Relaxed structures from a DFT study of these cases:
- a 2-atom Pd cluster on bare wurtzite ZnO(10-10)
- a single Pd adatom on bare wurtzite ZnO(10-10)
- a 3-atom Pd cluster on bare wurtzite ZnO(10-10)
- a 4-atom Pd cluster on bare wurtzite ZnO(10-10)
- a 5-atom Pd cluster on bare wurtzite ZnO(10-10)
- a 6-atom Pd cluster on bare wurtzite ZnO(10-10)

They can include metastable forms and reference structures, such as a clean host or a free molecule. Learned potentials proposed many of the starting structures, and made any amorphous part.

A slab (O64Pd5Zn64), relaxed in PBEsol with the first 64 atoms held:
133
Lattice="12.9027 0 0 0 10.3924 0 0 0 27.8" pbc="T T F"
O 1.607 1.972 2
O 4.833 1.972 2
O 8.059 1.972 2
O 11.284 1.972 2
O 1.607 7.168 2
O 4.833 7.168 2
O 8.059 7.168 2
O 11.284 7.168 2
Zn 1.607 0.163 2.344
Zn 4.833 0.163 2.344
Zn 8.059 0.163 2.344
Zn 11.284 0.163 2.344
Zn 1.607 5.359 2.344
Zn 4.833 5.359 2.344
Zn 8.059 5.359 2.344
Zn 11.284 5.359 2.344
Zn 3.22 2.578 2.815
Zn 6.446 2.578 2.815
Zn 9.671 2.578 2.815
Zn 12.897 2.578 2.815
Zn 3.22 7.774 2.815
Zn 6.446 7.774 2.815
Zn 9.671 7.774 2.815
Zn 12.897 7.774 2.815
O 3.22 4.541 2.964
O 6.446 4.541 2.964
O 9.671 4.541 2.964
O 12.897 4.541 2.964
O 3.22 9.737 2.964
O 6.446 9.737 2.964
O 9.671 9.737 2.964
O 12.897 9.737 2.964
O 3.22 1.941 4.765
O 6.446 1.941 4.765
O 9.671 1.941 4.765
O 12.897 1.941 4.765
O 3.22 7.137 4.765
O 6.446 7.137 4.765
O 9.671 7.137 4.765
O 12.897 7.137 4.765
Zn 3.22 5.179 4.878
Zn 6.446 5.179 4.878
Zn 9.671 5.179 4.878
Zn 12.897 5.179 4.878
Zn 3.22 10.376 4.878
Zn 6.446 10.376 4.878
Zn 9.671 10.376 4.878
Zn 12.897 10.376 4.878
Zn 1.607 2.556 5.675
Zn 4.833 2.556 5.675
Zn 8.059 2.556 5.675
Zn 11.284 2.556 5.675
Zn 1.607 7.752 5.675
Zn 4.833 7.752 5.675
Zn 8.059 7.752 5.675
Zn 11.284 7.752 5.675
O 1.607 4.53 5.758
O 4.833 4.53 5.758
O 8.059 4.53 5.758
O 11.284 4.53 5.758
O 1.607 9.726 5.758
O 4.833 9.726 5.758
O 8.059 9.726 5.758
O 11.284 9.726 5.758
O 1.615 1.92 7.532
O 11.277 1.92 7.532
O 4.831 1.931 7.563
O 8.061 1.931 7.563
Zn 4.836 5.142 7.65
Zn 8.055 5.142 7.65
Zn 1.613 5.162 7.64
Zn 11.278 5.162 7.64
O 1.605 7.136 7.57
O 4.832 7.122 7.567
O 8.06 7.122 7.567
O 11.287 7.136 7.57
Zn 1.591 10.346 7.65
Zn 11.3 10.346 7.65
Zn 4.829 10.351 7.647
Zn 8.063 10.351 7.647
Zn 3.201 2.582 8.449
Zn 9.69 2.582 8.449
Zn 12.897 2.631 8.373
Zn 6.446 7.774 8.449
Zn 6.446 2.559 8.463
Zn 12.897 7.737 8.487
Zn 3.221 7.76 8.461
Zn 9.67 7.76 8.461
O 3.214 4.547 8.572
O 6.446 4.524 8.569
O 9.677 4.547 8.572
O 12.897 4.588 8.576
O 3.209 9.72 8.57
O 6.446 9.734 8.571
O 9.683 9.72 8.57
O 12.897 9.699 8.607
O 12.897 1.948 10.168
O 3.228 1.931 10.32
O 9.664 1.931 10.32
O 6.446 1.927 10.388
O 3.208 7.11 10.387
O 6.446 7.108 10.363
O 9.683 7.109 10.387
O 12.897 7.096 10.431
Zn 12.897 0.03 10.5
Zn 3.216 5.121 10.522
Zn 6.446 5.141 10.525
Zn 9.675 5.121 10.522
Zn 12.897 5.075 10.543
Zn 3.267 10.378 10.485
Zn 6.446 10.358 10.534
Zn 9.624 10.378 10.485
Zn 4.815 2.752 10.982
Zn 8.077 2.752 10.983
Zn 1.609 7.912 11.029
Zn 4.836 7.932 10.974
Zn 8.055 7.932 10.974
Zn 11.283 7.912 11.029
Zn 1.563 2.502 11.2
Zn 11.329 2.503 11.2
O 1.625 4.507 11.392
O 11.266 4.507 11.392
O 4.833 4.559 11.36
O 8.059 4.559 11.361
O 1.637 9.749 11.387
O 4.833 9.734 11.357
O 8.058 9.734 11.357
O 11.254 9.749 11.387
Pd 1.26 0.754 13.004
Pd 11.63 0.754 13.004
Pd 1.25 3.549 13.355
Pd 11.64 3.549 13.355
Pd 12.896 1.964 14.9

A slab (O64Pd5Zn64), relaxed in rev-vdW-DF2 with the first 64 atoms held:
133
Lattice="12.9027 0 0 0 10.3924 0 0 0 27.8" pbc="T T F"
O 1.607 1.972 2
O 4.833 1.972 2
O 8.059 1.972 2
O 11.284 1.972 2
O 1.607 7.168 2
O 4.833 7.168 2
O 8.059 7.168 2
O 11.284 7.168 2
Zn 1.607 0.163 2.344
Zn 4.833 0.163 2.344
Zn 8.059 0.163 2.344
Zn 11.284 0.163 2.344
Zn 1.607 5.359 2.344
Zn 4.833 5.359 2.344
Zn 8.059 5.359 2.344
Zn 11.284 5.359 2.344
Zn 3.22 2.578 2.815
Zn 6.446 2.578 2.815
Zn 9.671 2.578 2.815
Zn 12.897 2.578 2.815
Zn 3.22 7.774 2.815
Zn 6.446 7.774 2.815
Zn 9.671 7.774 2.815
Zn 12.897 7.774 2.815
O 3.22 4.541 2.964
O 6.446 4.541 2.964
O 9.671 4.541 2.964
O 12.897 4.541 2.964
O 3.22 9.737 2.964
O 6.446 9.737 2.964
O 9.671 9.737 2.964
O 12.897 9.737 2.964
O 3.22 1.941 4.765
O 6.446 1.941 4.765
O 9.671 1.941 4.765
O 12.897 1.941 4.765
O 3.22 7.137 4.765
O 6.446 7.137 4.765
O 9.671 7.137 4.765
O 12.897 7.137 4.765
Zn 3.22 5.179 4.878
Zn 6.446 5.179 4.878
Zn 9.671 5.179 4.878
Zn 12.897 5.179 4.878
Zn 3.22 10.376 4.878
Zn 6.446 10.376 4.878
Zn 9.671 10.376 4.878
Zn 12.897 10.376 4.878
Zn 1.607 2.556 5.675
Zn 4.833 2.556 5.675
Zn 8.059 2.556 5.675
Zn 11.284 2.556 5.675
Zn 1.607 7.752 5.675
Zn 4.833 7.752 5.675
Zn 8.059 7.752 5.675
Zn 11.284 7.752 5.675
O 1.607 4.53 5.758
O 4.833 4.53 5.758
O 8.059 4.53 5.758
O 11.284 4.53 5.758
O 1.607 9.726 5.758
O 4.833 9.726 5.758
O 8.059 9.726 5.758
O 11.284 9.726 5.758
O 1.613 1.924 7.556
O 4.83 1.935 7.587
O 8.061 1.935 7.587
O 11.278 1.924 7.556
O 1.607 7.136 7.59
O 4.834 7.125 7.589
O 8.058 7.125 7.589
O 11.284 7.136 7.59
Zn 4.838 5.134 7.674
Zn 8.053 5.134 7.674
Zn 1.615 5.151 7.664
Zn 11.277 5.151 7.664
Zn 1.595 10.339 7.672
Zn 4.831 10.344 7.672
Zn 8.06 10.344 7.672
Zn 11.297 10.339 7.672
Zn 12.897 2.61 8.45
Zn 6.446 2.548 8.526
Zn 3.2 2.568 8.514
Zn 9.691 2.568 8.514
Zn 3.223 7.747 8.517
Zn 9.669 7.747 8.518
Zn 12.897 7.724 8.537
Zn 6.446 7.763 8.511
O 3.216 4.546 8.628
O 6.446 4.526 8.631
O 9.675 4.546 8.628
O 12.897 4.583 8.626
O 3.211 9.722 8.625
O 6.446 9.736 8.633
O 9.68 9.722 8.625
O 12.897 9.699 8.649
O 12.897 1.948 10.271
O 3.22 1.931 10.404
O 9.671 1.931 10.404
O 6.446 7.109 10.442
O 6.446 1.928 10.468
O 3.21 7.109 10.459
O 9.681 7.109 10.459
O 12.897 7.096 10.495
Zn 12.897 0.013 10.556
Zn 3.217 5.11 10.596
Zn 6.446 5.13 10.606
Zn 9.674 5.109 10.596
Zn 12.897 5.066 10.606
Zn 6.446 10.348 10.616
Zn 3.263 10.365 10.557
Zn 9.629 10.366 10.557
Zn 4.81 2.726 11.136
Zn 8.082 2.726 11.136
Zn 4.835 7.91 11.126
Zn 8.056 7.911 11.126
Zn 1.609 7.885 11.168
Zn 11.283 7.885 11.168
Zn 1.562 2.494 11.345
Zn 11.331 2.495 11.345
O 1.621 4.512 11.494
O 11.271 4.512 11.494
O 4.831 4.554 11.479
O 8.06 4.554 11.479
O 1.628 9.744 11.487
O 4.828 9.734 11.474
O 8.063 9.734 11.474
O 11.264 9.744 11.487
Pd 1.277 0.731 13.164
Pd 11.613 0.731 13.164
Pd 1.268 3.58 13.513
Pd 11.621 3.58 13.514
Pd 12.896 1.971 15.076

A slab (O64Pd6Zn64), relaxed in r2SCAN+rVV10 with the first 64 atoms held:
134
Lattice="12.9027 0 0 0 10.3924 0 0 0 27.8" pbc="T T F"
O 1.607 1.972 2
O 4.833 1.972 2
O 8.059 1.972 2
O 11.284 1.972 2
O 1.607 7.168 2
O 4.833 7.168 2
O 8.059 7.168 2
O 11.284 7.168 2
Zn 1.607 0.163 2.344
Zn 4.833 0.163 2.344
Zn 8.059 0.163 2.344
Zn 11.284 0.163 2.344
Zn 1.607 5.359 2.344
Zn 4.833 5.359 2.344
Zn 8.059 5.359 2.344
Zn 11.284 5.359 2.344
Zn 3.22 2.578 2.815
Zn 6.446 2.578 2.815
Zn 9.671 2.578 2.815
Zn 12.897 2.578 2.815
Zn 3.22 7.774 2.815
Zn 6.446 7.774 2.815
Zn 9.671 7.774 2.815
Zn 12.897 7.774 2.815
O 3.22 4.541 2.964
O 6.446 4.541 2.964
O 9.671 4.541 2.964
O 12.897 4.541 2.964
O 3.22 9.737 2.964
O 6.446 9.737 2.964
O 9.671 9.737 2.964
O 12.897 9.737 2.964
O 3.22 1.941 4.765
O 6.446 1.941 4.765
O 9.671 1.941 4.765
O 12.897 1.941 4.765
O 3.22 7.137 4.765
O 6.446 7.137 4.765
O 9.671 7.137 4.765
O 12.897 7.137 4.765
Zn 3.22 5.179 4.878
Zn 6.446 5.179 4.878
Zn 9.671 5.179 4.878
Zn 12.897 5.179 4.878
Zn 3.22 10.376 4.878
Zn 6.446 10.376 4.878
Zn 9.671 10.376 4.878
Zn 12.897 10.376 4.878
Zn 1.607 2.556 5.675
Zn 4.833 2.556 5.675
Zn 8.059 2.556 5.675
Zn 11.284 2.556 5.675
Zn 1.607 7.752 5.675
Zn 4.833 7.752 5.675
Zn 8.059 7.752 5.675
Zn 11.284 7.752 5.675
O 1.607 4.53 5.758
O 4.833 4.53 5.758
O 8.059 4.53 5.758
O 11.284 4.53 5.758
O 1.607 9.726 5.758
O 4.833 9.726 5.758
O 8.059 9.726 5.758
O 11.284 9.726 5.758
O 1.621 1.931 7.548
O 8.027 1.928 7.541
O 11.287 1.915 7.512
O 4.82 1.937 7.589
Zn 1.648 5.152 7.632
Zn 8.018 5.154 7.627
Zn 11.291 5.168 7.626
O 1.636 7.129 7.556
O 4.837 7.118 7.575
O 8.033 7.129 7.556
O 11.287 7.144 7.567
Zn 1.626 10.362 7.631
Zn 8.037 10.359 7.633
Zn 11.284 10.351 7.637
Zn 4.84 5.13 7.666
Zn 4.832 10.355 7.657
Zn 9.675 2.609 8.376
Zn 12.886 2.615 8.403
Zn 0.019 7.742 8.435
Zn 9.652 7.743 8.43
Zn 3.189 2.563 8.518
Zn 6.453 2.568 8.496
O 0.013 4.574 8.501
O 9.656 4.569 8.487
Zn 3.23 7.758 8.473
Zn 6.441 7.753 8.479
O 0.012 9.702 8.531
O 9.653 9.699 8.528
O 3.227 4.531 8.587
O 6.454 4.535 8.606
O 3.215 9.725 8.602
O 6.449 9.721 8.603
O 9.69 1.944 10.174
O 12.832 1.968 10.212
Zn 0.011 0.038 10.38
Zn 9.648 0.024 10.385
O 3.163 1.94 10.43
O 6.441 1.932 10.398
Zn 9.645 5.083 10.416
O 0.054 7.091 10.354
O 3.202 7.091 10.395
O 6.482 7.086 10.405
O 9.616 7.098 10.352
Zn 0.036 5.07 10.452
Zn 3.246 10.383 10.528
Zn 6.416 10.372 10.53
Zn 3.183 5.09 10.554
Zn 6.516 5.087 10.581
Zn 11.289 7.744 10.939
Zn 4.806 2.74 11.006
Zn 1.617 7.923 11.033
Zn 4.841 7.868 10.991
Zn 8.06 7.94 11.04
Zn 8.123 2.534 11.241
O 11.284 4.602 11.234
O 11.286 9.614 11.151
Zn 1.463 2.581 11.315
Zn 11.241 2.636 11.254
O 4.847 4.559 11.34
O 4.829 9.686 11.345
O 1.584 4.467 11.382
O 8.132 4.458 11.419
O 1.592 9.753 11.416
O 8.073 9.767 11.43
Pd 11.238 0.512 12.785
Pd 0.852 0.749 12.924
Pd 8.745 0.814 12.989
Pd 9.623 3.351 13.107
Pd 12.535 2.979 13.422
Pd 10.727 1.798 14.826

A slab (O64Pd6Zn64), relaxed in r2SCAN+rVV10 with the first 64 atoms held:
134
Lattice="12.9027 0 0 0 10.3924 0 0 0 27.8" pbc="T T F"
O 1.607 1.972 2
O 4.833 1.972 2
O 8.059 1.972 2
O 11.284 1.972 2
O 1.607 7.168 2
O 4.833 7.168 2
O 8.059 7.168 2
O 11.284 7.168 2
Zn 1.607 0.163 2.344
Zn 4.833 0.163 2.344
Zn 8.059 0.163 2.344
Zn 11.284 0.163 2.344
Zn 1.607 5.359 2.344
Zn 4.833 5.359 2.344
Zn 8.059 5.359 2.344
Zn 11.284 5.359 2.344
Zn 3.22 2.578 2.815
Zn 6.446 2.578 2.815
Zn 9.671 2.578 2.815
Zn 12.897 2.578 2.815
Zn 3.22 7.774 2.815
Zn 6.446 7.774 2.815
Zn 9.671 7.774 2.815
Zn 12.897 7.774 2.815
O 3.22 4.541 2.964
O 6.446 4.541 2.964
O 9.671 4.541 2.964
O 12.897 4.541 2.964
O 3.22 9.737 2.964
O 6.446 9.737 2.964
O 9.671 9.737 2.964
O 12.897 9.737 2.964
O 3.22 1.941 4.765
O 6.446 1.941 4.765
O 9.671 1.941 4.765
O 12.897 1.941 4.765
O 3.22 7.137 4.765
O 6.446 7.137 4.765
O 9.671 7.137 4.765
O 12.897 7.137 4.765
Zn 3.22 5.179 4.878
Zn 6.446 5.179 4.878
Zn 9.671 5.179 4.878
Zn 12.897 5.179 4.878
Zn 3.22 10.376 4.878
Zn 6.446 10.376 4.878
Zn 9.671 10.376 4.878
Zn 12.897 10.376 4.878
Zn 1.607 2.556 5.675
Zn 4.833 2.556 5.675
Zn 8.059 2.556 5.675
Zn 11.284 2.556 5.675
Zn 1.607 7.752 5.675
Zn 4.833 7.752 5.675
Zn 8.059 7.752 5.675
Zn 11.284 7.752 5.675
O 1.607 4.53 5.758
O 4.833 4.53 5.758
O 8.059 4.53 5.758
O 11.284 4.53 5.758
O 1.607 9.726 5.758
O 4.833 9.726 5.758
O 8.059 9.726 5.758
O 11.284 9.726 5.758
O 1.607 1.918 7.513
O 4.857 1.922 7.543
O 11.26 1.922 7.543
O 8.058 1.945 7.6
Zn 1.607 5.17 7.618
Zn 4.878 5.168 7.617
Zn 11.239 5.168 7.617
O 1.607 7.141 7.561
O 4.834 7.144 7.57
O 8.058 7.123 7.571
O 11.283 7.144 7.57
Zn 1.607 10.357 7.634
Zn 4.835 10.352 7.641
Zn 11.281 10.352 7.641
Zn 8.058 5.133 7.654
Zn 8.059 10.364 7.653
Zn 3.22 2.59 8.395
Zn 12.897 2.59 8.396
Zn 6.419 2.564 8.522
Zn 9.697 2.564 8.522
O 3.24 4.555 8.469
O 12.877 4.554 8.469
Zn 0.007 7.758 8.47
Zn 3.207 7.758 8.47
Zn 6.448 7.761 8.465
Zn 9.669 7.761 8.465
O 6.447 4.534 8.576
O 9.67 4.534 8.576
O 3.218 9.715 8.568
O 6.44 9.727 8.593
O 9.677 9.727 8.593
O 12.899 9.715 8.568
O 0.043 1.929 10.203
O 3.17 1.929 10.202
O 6.39 1.947 10.434
O 9.726 1.947 10.434
Zn 3.358 5.12 10.358
Zn 12.758 5.12 10.359
O 3.235 7.114 10.367
O 6.435 7.094 10.386
O 9.681 7.094 10.386
O 12.881 7.114 10.367
Zn 0.036 10.375 10.439
Zn 3.177 10.375 10.439
Zn 6.432 5.089 10.54
Zn 9.685 5.089 10.54
Zn 6.462 10.39 10.511
Zn 9.655 10.39 10.511
Zn 8.058 2.708 11.005
O 1.607 4.604 11.03
Zn 4.831 7.885 11.029
Zn 8.058 7.908 10.981
Zn 11.285 7.884 11.03
Zn 1.607 2.621 11.226
Zn 4.681 2.58 11.329
Zn 11.435 2.58 11.329
O 8.058 4.53 11.349
Zn 1.607 7.582 11.321
O 8.058 9.722 11.335
O 4.823 4.473 11.353
O 11.293 4.473 11.353
O 1.607 9.526 11.375
O 4.828 9.72 11.399
O 11.289 9.72 11.4
Pd 1.607 0.66 12.815
Pd 4.115 0.682 12.908
Pd 12.001 0.682 12.908
Pd 1.606 5.318 12.883
Pd 0.251 2.939 13.413
Pd 2.963 2.939 13.412

A slab (O64Pd6Zn64), relaxed in r2SCAN+rVV10 with the first 64 atoms held:
134
Lattice="12.9027 0 0 0 10.3924 0 0 0 27.8" pbc="T T F"
O 1.607 1.972 2
O 4.833 1.972 2
O 8.059 1.972 2
O 11.284 1.972 2
O 1.607 7.168 2
O 4.833 7.168 2
O 8.059 7.168 2
O 11.284 7.168 2
Zn 1.607 0.163 2.344
Zn 4.833 0.163 2.344
Zn 8.059 0.163 2.344
Zn 11.284 0.163 2.344
Zn 1.607 5.359 2.344
Zn 4.833 5.359 2.344
Zn 8.059 5.359 2.344
Zn 11.284 5.359 2.344
Zn 3.22 2.578 2.815
Zn 6.446 2.578 2.815
Zn 9.671 2.578 2.815
Zn 12.897 2.578 2.815
Zn 3.22 7.774 2.815
Zn 6.446 7.774 2.815
Zn 9.671 7.774 2.815
Zn 12.897 7.774 2.815
O 3.22 4.541 2.964
O 6.446 4.541 2.964
O 9.671 4.541 2.964
O 12.897 4.541 2.964
O 3.22 9.737 2.964
O 6.446 9.737 2.964
O 9.671 9.737 2.964
O 12.897 9.737 2.964
O 3.22 1.941 4.765
O 6.446 1.941 4.765
O 9.671 1.941 4.765
O 12.897 1.941 4.765
O 3.22 7.137 4.765
O 6.446 7.137 4.765
O 9.671 7.137 4.765
O 12.897 7.137 4.765
Zn 3.22 5.179 4.878
Zn 6.446 5.179 4.878
Zn 9.671 5.179 4.878
Zn 12.897 5.179 4.878
Zn 3.22 10.376 4.878
Zn 6.446 10.376 4.878
Zn 9.671 10.376 4.878
Zn 12.897 10.376 4.878
Zn 1.607 2.556 5.675
Zn 4.833 2.556 5.675
Zn 8.059 2.556 5.675
Zn 11.284 2.556 5.675
Zn 1.607 7.752 5.675
Zn 4.833 7.752 5.675
Zn 8.059 7.752 5.675
Zn 11.284 7.752 5.675
O 1.607 4.53 5.758
O 4.833 4.53 5.758
O 8.059 4.53 5.758
O 11.284 4.53 5.758
O 1.607 9.726 5.758
O 4.833 9.726 5.758
O 8.059 9.726 5.758
O 11.284 9.726 5.758
O 8.024 1.932 7.544
O 11.284 1.916 7.516
O 1.613 1.932 7.551
O 4.814 1.943 7.592
Zn 1.649 5.152 7.633
Zn 8.018 5.157 7.625
Zn 11.294 5.166 7.627
O 1.637 7.13 7.556
O 4.839 7.12 7.574
O 8.034 7.132 7.556
O 11.289 7.144 7.57
Zn 1.624 10.364 7.633
Zn 8.039 10.363 7.632
Zn 11.289 10.352 7.636
Zn 4.842 5.132 7.664
Zn 4.83 10.362 7.651
Zn 9.674 2.604 8.386
Zn 12.882 2.608 8.421
Zn 0.021 7.748 8.437
Zn 9.653 7.748 8.429
Zn 3.179 2.565 8.528
Zn 6.447 2.578 8.493
O 0.014 4.567 8.498
O 9.655 4.565 8.481
Zn 3.232 7.762 8.469
Zn 6.441 7.755 8.479
O 0.012 9.707 8.54
O 9.655 9.703 8.526
O 3.231 4.532 8.583
O 6.456 4.544 8.611
O 3.217 9.729 8.597
O 6.447 9.723 8.594
O 9.674 1.942 10.19
O 12.809 1.971 10.239
O 0.067 7.078 10.347
O 9.601 7.101 10.349
Zn 0.003 0.039 10.397
Zn 9.68 0.023 10.384
O 3.146 1.948 10.44
O 6.419 1.944 10.395
Zn 9.637 5.082 10.403
O 3.208 7.097 10.388
O 6.489 7.103 10.409
Zn 3.25 0.002 10.52
Zn 0.043 5.054 10.452
Zn 3.19 5.096 10.547
Zn 6.394 10.386 10.508
Zn 6.521 5.099 10.585
Zn 11.293 7.695 10.937
Zn 4.784 2.753 11.01
Zn 1.619 7.922 11.029
Zn 4.84 7.873 10.994
Zn 8.062 7.972 11.037
O 11.29 9.569 11.149
Zn 8.095 2.511 11.245
O 11.279 4.604 11.222
Zn 11.214 2.645 11.281
O 4.853 4.572 11.343
O 4.827 9.691 11.346
Zn 1.433 2.583 11.358
O 1.597 4.463 11.367
O 8.135 4.452 11.421
O 1.605 9.754 11.401
O 8.063 9.809 11.402
Pd 11.232 0.471 12.792
Pd 0.849 0.708 12.929
Pd 8.723 0.742 13.012
Pd 9.517 3.39 13.094
Pd 12.355 2.841 13.536
Pd 10.355 1.714 14.812

A slab (O64Pd6Zn64), relaxed in r2SCAN+rVV10 with the first 64 atoms held:
134
Lattice="12.9027 0 0 0 10.3924 0 0 0 27.8" pbc="T T F"
O 1.607 1.972 2
O 4.833 1.972 2
O 8.059 1.972 2
O 11.284 1.972 2
O 1.607 7.168 2
O 4.833 7.168 2
O 8.059 7.168 2
O 11.284 7.168 2
Zn 1.607 0.163 2.344
Zn 4.833 0.163 2.344
Zn 8.059 0.163 2.344
Zn 11.284 0.163 2.344
Zn 1.607 5.359 2.344
Zn 4.833 5.359 2.344
Zn 8.059 5.359 2.344
Zn 11.284 5.359 2.344
Zn 3.22 2.578 2.815
Zn 6.446 2.578 2.815
Zn 9.671 2.578 2.815
Zn 12.897 2.578 2.815
Zn 3.22 7.774 2.815
Zn 6.446 7.774 2.815
Zn 9.671 7.774 2.815
Zn 12.897 7.774 2.815
O 3.22 4.541 2.964
O 6.446 4.541 2.964
O 9.671 4.541 2.964
O 12.897 4.541 2.964
O 3.22 9.737 2.964
O 6.446 9.737 2.964
O 9.671 9.737 2.964
O 12.897 9.737 2.964
O 3.22 1.941 4.765
O 6.446 1.941 4.765
O 9.671 1.941 4.765
O 12.897 1.941 4.765
O 3.22 7.137 4.765
O 6.446 7.137 4.765
O 9.671 7.137 4.765
O 12.897 7.137 4.765
Zn 3.22 5.179 4.878
Zn 6.446 5.179 4.878
Zn 9.671 5.179 4.878
Zn 12.897 5.179 4.878
Zn 3.22 10.376 4.878
Zn 6.446 10.376 4.878
Zn 9.671 10.376 4.878
Zn 12.897 10.376 4.878
Zn 1.607 2.556 5.675
Zn 4.833 2.556 5.675
Zn 8.059 2.556 5.675
Zn 11.284 2.556 5.675
Zn 1.607 7.752 5.675
Zn 4.833 7.752 5.675
Zn 8.059 7.752 5.675
Zn 11.284 7.752 5.675
O 1.607 4.53 5.758
O 4.833 4.53 5.758
O 8.059 4.53 5.758
O 11.284 4.53 5.758
O 1.607 9.726 5.758
O 4.833 9.726 5.758
O 8.059 9.726 5.758
O 11.284 9.726 5.758
O 8.024 1.931 7.543
O 11.285 1.915 7.515
O 1.618 1.933 7.551
O 4.82 1.942 7.595
Zn 1.648 5.152 7.632
Zn 8.015 5.156 7.625
Zn 11.292 5.167 7.626
O 1.637 7.131 7.556
O 4.838 7.12 7.574
O 8.031 7.131 7.555
O 11.288 7.144 7.569
Zn 1.629 10.364 7.63
Zn 8.036 10.363 7.631
Zn 11.286 10.351 7.635
Zn 4.841 5.131 7.665
Zn 4.834 10.361 7.654
Zn 9.672 2.602 8.386
Zn 12.883 2.611 8.411
Zn 0.02 7.746 8.434
Zn 9.65 7.748 8.426
Zn 3.186 2.566 8.525
Zn 6.455 2.573 8.506
O 0.014 4.569 8.498
O 9.654 4.564 8.477
Zn 3.232 7.761 8.471
Zn 6.44 7.756 8.48
O 0.015 9.705 8.53
O 9.653 9.702 8.522
O 3.228 4.533 8.585
O 6.452 4.54 8.608
O 3.218 9.728 8.6
O 6.448 9.724 8.602
O 9.679 1.94 10.187
O 12.817 1.969 10.228
O 0.064 7.081 10.347
O 9.601 7.098 10.344
Zn 0.006 0.037 10.379
Zn 9.664 0.021 10.379
O 3.152 1.947 10.44
O 6.442 1.944 10.412
Zn 9.629 5.079 10.399
O 3.206 7.097 10.393
O 6.481 7.098 10.408
Zn 3.252 0 10.52
Zn 0.037 5.058 10.451
Zn 3.186 5.094 10.55
Zn 6.41 10.386 10.522
Zn 6.514 5.095 10.583
Zn 11.288 7.694 10.933
Zn 4.797 2.746 11.008
Zn 1.617 7.92 11.031
Zn 4.839 7.879 10.993
Zn 8.058 7.954 11.04
O 11.291 9.574 11.132
O 11.273 4.608 11.216
Zn 8.121 2.529 11.28
Zn 1.44 2.585 11.339
Zn 11.225 2.64 11.268
O 4.846 4.565 11.342
O 4.83 9.696 11.348
O 1.59 4.466 11.373
O 8.127 4.464 11.417
O 1.601 9.753 11.405
O 8.072 9.786 11.417
Pd 11.248 0.446 12.777
Pd 0.85 0.711 12.916
Pd 8.766 0.746 13.006
Pd 9.618 3.373 13.104
Pd 12.425 2.861 13.502
Pd 10.518 1.676 14.819

A slab (O64Pd6Zn64), relaxed in PBEsol with the first 64 atoms held:
134
Lattice="12.9027 0 0 0 10.3924 0 0 0 27.8" pbc="T T F"
O 1.607 1.972 2
O 4.833 1.972 2
O 8.059 1.972 2
O 11.284 1.972 2
O 1.607 7.168 2
O 4.833 7.168 2
O 8.059 7.168 2
O 11.284 7.168 2
Zn 1.607 0.163 2.344
Zn 4.833 0.163 2.344
Zn 8.059 0.163 2.344
Zn 11.284 0.163 2.344
Zn 1.607 5.359 2.344
Zn 4.833 5.359 2.344
Zn 8.059 5.359 2.344
Zn 11.284 5.359 2.344
Zn 3.22 2.578 2.815
Zn 6.446 2.578 2.815
Zn 9.671 2.578 2.815
Zn 12.897 2.578 2.815
Zn 3.22 7.774 2.815
Zn 6.446 7.774 2.815
Zn 9.671 7.774 2.815
Zn 12.897 7.774 2.815
O 3.22 4.541 2.964
O 6.446 4.541 2.964
O 9.671 4.541 2.964
O 12.897 4.541 2.964
O 3.22 9.737 2.964
O 6.446 9.737 2.964
O 9.671 9.737 2.964
O 12.897 9.737 2.964
O 3.22 1.941 4.765
O 6.446 1.941 4.765
O 9.671 1.941 4.765
O 12.897 1.941 4.765
O 3.22 7.137 4.765
O 6.446 7.137 4.765
O 9.671 7.137 4.765
O 12.897 7.137 4.765
Zn 3.22 5.179 4.878
Zn 6.446 5.179 4.878
Zn 9.671 5.179 4.878
Zn 12.897 5.179 4.878
Zn 3.22 10.376 4.878
Zn 6.446 10.376 4.878
Zn 9.671 10.376 4.878
Zn 12.897 10.376 4.878
Zn 1.607 2.556 5.675
Zn 4.833 2.556 5.675
Zn 8.059 2.556 5.675
Zn 11.284 2.556 5.675
Zn 1.607 7.752 5.675
Zn 4.833 7.752 5.675
Zn 8.059 7.752 5.675
Zn 11.284 7.752 5.675
O 1.607 4.53 5.758
O 4.833 4.53 5.758
O 8.059 4.53 5.758
O 11.284 4.53 5.758
O 1.607 9.726 5.758
O 4.833 9.726 5.758
O 8.059 9.726 5.758
O 11.284 9.726 5.758
O 1.607 1.916 7.514
O 4.858 1.921 7.545
O 11.259 1.921 7.545
O 8.059 1.944 7.603
Zn 1.607 5.173 7.621
Zn 4.876 5.165 7.623
Zn 11.241 5.165 7.623
O 1.607 7.146 7.569
O 4.833 7.144 7.574
O 8.059 7.121 7.574
O 11.284 7.144 7.574
Zn 1.607 10.353 7.643
Zn 4.833 10.351 7.648
Zn 11.284 10.351 7.648
Zn 8.059 5.13 7.658
Zn 8.059 10.364 7.657
Zn 3.221 2.589 8.4
Zn 12.896 2.589 8.4
Zn 6.419 2.56 8.534
Zn 9.698 2.56 8.534
O 3.236 4.556 8.483
O 12.88 4.556 8.483
Zn 0.003 7.758 8.484
Zn 3.211 7.758 8.484
Zn 6.449 7.76 8.474
Zn 9.668 7.76 8.474
O 6.447 4.532 8.581
O 9.67 4.532 8.581
O 3.218 9.716 8.589
O 6.439 9.726 8.601
O 9.678 9.726 8.601
O 12.899 9.716 8.589
O 0.043 1.932 10.207
O 3.171 1.932 10.207
O 6.388 1.944 10.448
O 9.729 1.944 10.449
Zn 3.365 5.104 10.38
Zn 12.752 5.104 10.38
O 3.24 7.102 10.389
O 6.437 7.083 10.395
O 9.68 7.083 10.395
O 12.877 7.102 10.389
Zn 6.436 5.078 10.55
Zn 9.681 5.078 10.55
Zn 0.033 10.384 10.467
Zn 3.182 10.384 10.467
Zn 6.47 10.39 10.523
Zn 9.647 10.39 10.523
Zn 8.059 2.712 11.003
Zn 4.839 7.885 11.037
Zn 8.059 7.911 10.977
Zn 11.278 7.885 11.037
O 1.607 4.606 11.056
Zn 1.607 2.609 11.235
Zn 1.607 7.581 11.311
Zn 4.675 2.574 11.363
Zn 11.443 2.574 11.364
O 4.833 4.468 11.372
O 8.058 4.53 11.374
O 11.284 4.468 11.372
O 1.607 9.519 11.404
O 4.843 9.716 11.424
O 8.059 9.718 11.359
O 11.274 9.716 11.424
Pd 1.607 0.651 12.823
Pd 4.108 0.655 12.908
Pd 12.009 0.655 12.908
Pd 1.607 5.209 12.926
Pd 0.255 2.896 13.418
Pd 2.96 2.897 13.417
